First-principles data

Q: What does HISS give for YWN3 (Pmc21)?
A: The calculated band gap is 3.01 eV.

Task: estimate the GFN1-xTB (tight binding) result for InB₃P₄ (P4̄m2).
Answer: density of states within about 0.2 eV of the Fermi level 0.057 states/eV per atom